Simulation summary

DFT (PBE) predicts that Rb$_2$Mn$_6$Se$_7$ (rubidium manganese selenide) in #12 has a density of 3.86 g/cm³, an energy above competing phases of -17 meV/atom and a cohesive energy of 3.58 eV/atom. r2SCAN+rVV10 gives BiUTe (bismuth uranium telluride) in #129 a density of 10.41 g/cm³, an energy above competing phases of -121 meV/atom, a cohesive energy of 4.50 eV/atom and a states at Fermi level of 0.56 per eV per atom. r2SCAN+U+rVV10 predicts that MnNbF$_6$ (manganese niobium fluoride) in #225 has a density of 3.20 g/cm³ and an energy above competing phases of 25 meV/atom. DFT (PBE) gives PbB$_2$O$_3$F$_2$ in #157 a density of 5.87 g/cm³, an energy above competing phases of 4 meV/atom and a cohesive energy of 5.77 eV/atom. r2SCAN meta-GGA gives CuPa2O6 in Immm a density of 7.74 g/cm³ and a cohesive energy of 6.82 eV/atom. DFT (PBE) gives Na$_4$In$_3$I$_{13}$ (sodium indium iodide) in #215 a density of 1.69 g/cm³, an energy above competing phases of 49 meV/atom and a cohesive energy of 2.21 eV/atom. r2SCAN+U predicts that GaCrV2O6 in R3 has a density of 5.33 g/cm³ and an energy above competing phases of 25 meV/atom. In experiments on Bi2Te3 (R-3m), the cohesive energy is 2.34 eV per atom (heats of formation). In experiments on Bi2Te3 (tellurobismuthite, Bi2Te2S type, R-3m), the density is 7.862 g/cm³ (298 K, X-ray diffraction). DFT (PBE) gives Bi$_2$Te$_3$ (bismuth telluride) in #70 a density of 6.90 g/cm³ and a cohesive energy of 2.68 eV/atom. r2SCAN meta-GGA predicts that ordered Zr$_{2.5}$Ti$_{0.5}$O in #47 has a density of 6.52 g/cm³, an energy above competing phases of 25 meV/atom, a cohesive energy of 6.36 eV/atom and a states at Fermi level of 0.49 per eV per atom. r2SCAN meta-GGA gives RbFeO4(CO)2 in P-421m a density of 2.34 g/cm³, an energy above competing phases of 884 meV/atom and a cohesive energy of 4.54 eV/atom. r2SCAN meta-GGA predicts that Rb$_3$Cd$_2$F$_7$ (rubidium cadmium fluoride) in #139 has a density of 4.62 g/cm³, an energy above competing phases of -1 meV/atom and a cohesive energy of 3.62 eV/atom. r2SCAN+rVV10 gives Rb2La2ZnTe5 in C2/m a density of 4.95 g/cm³, an energy above competing phases of 16 meV/atom and a cohesive energy of 3.92 eV/atom. DFT (PBE) gives CsIF$_6$ in #148 a density of 3.57 g/cm³ and a cohesive energy of 3.09 eV/atom. r2SCAN meta-GGA gives K2UTcO6 in Fm-3m a density of 6.17 g/cm³, an energy above competing phases of -20 meV/atom and a cohesive energy of 5.57 eV/atom. When Sr2Sn (NiSiTi type, Pnma) is measured, the density is 4.29 g/cm³ (X-ray diffraction). DFT (PBE) predicts that Sr$_2$Sn intermetallic in #225 has a density of 3.76 g/cm³ and a cohesive energy of 2.73 eV/atom. r2SCAN meta-GGA predicts that BaSbO$_3$ in #12 has a density of 6.56 g/cm³, an energy above competing phases of 62 meV/atom and a cohesive energy of 4.83 eV/atom. r2SCAN+rVV10 gives FeCoPt$_2$ intermetallic in #139 a density of 15.52 g/cm³, an energy above competing phases of -27 meV/atom, a cohesive energy of 5.83 eV/atom and a states at Fermi level of 0.43 per eV per atom. DFT (PBEsol) predicts that RuNiLaBaO$_6$ in #146 has a density of 7.28 g/cm³. r2SCAN meta-GGA predicts that UCuGa intermetallic in #194 has a density of 11.66 g/cm³, an energy above competing phases of -34 meV/atom, a cohesive energy of 4.29 eV/atom and a states at Fermi level of 0.81 per eV per atom. r2SCAN+rVV10 predicts that Rb$_3$Cr$_2$H$_9$ (rubidium chromium hydride) in #160 has a density of 2.82 g/cm³, an energy above competing phases of -23 meV/atom and a cohesive energy of 2.45 eV/atom. r2SCAN+rVV10 gives BaPt intermetallic in #225 (spin-restricted) a density of 8.68 g/cm³ and a cohesive energy of 4.86 eV/atom. r2SCAN meta-GGA predicts that SrPdGe in P213 has a density of 6.06 g/cm³, an energy above competing phases of -20 meV/atom and a states at Fermi level of 0.21 per eV per atom. r2SCAN+U gives CoNbO4 in C2/m (no spin) a density of 5.08 g/cm³. r2SCAN meta-GGA predicts that NpCu$_2$Si$_2$ (neptunium copper silicide) in #139 (spin-restricted) has a density of 9.19 g/cm³, a cohesive energy of 4.37 eV/atom and a states at Fermi level of 1.71 per eV per atom. r2SCAN meta-GGA predicts that GdRuC2 in Cmcm has a density of 8.89 g/cm³, an energy above competing phases of 32 meV/atom, a cohesive energy of 6.66 eV/atom and a states at Fermi level of 0.47 per eV per atom. r2SCAN+U predicts that Sr$_3$MnO$_4$ (strontium manganese oxide) in #69 has a density of 4.70 g/cm³. r2SCAN+rVV10 predicts that Ac$_2$GdO$_4$Cl in #123 has a density of 7.65 g/cm³, an energy above competing phases of 140 meV/atom and a cohesive energy of 6.61 eV/atom. r2SCAN+rVV10 predicts that RbCa2InBr6 in Pmn21 has a density of 3.79 g/cm³, an energy above competing phases of 13 meV/atom and a cohesive energy of 3.62 eV/atom. DFT (PBE) gives A15 Mo3Ga in Pm-3n a density of 9.71 g/cm³, an energy above competing phases of -122 meV/atom, a cohesive energy of 5.55 eV/atom and a states at Fermi level of 0.48 per eV per atom. r2SCAN meta-GGA predicts that VCoAs (vanadium cobalt arsenide) in #62 has a density of 7.95 g/cm³, an energy above competing phases of -5 meV/atom and a cohesive energy of 4.53 eV/atom. r2SCAN+U+rVV10 predicts that Fe₂PtCl₈ in No. 12 has a density of 3.39 g/cm³ and an energy above competing phases of 137 meV/atom. r2SCAN+rVV10 gives TlTaN$_2$ (thallium tantalum nitride) in #166 a density of 11.97 g/cm³, an energy above competing phases of 235 meV/atom and a cohesive energy of 5.72 eV/atom.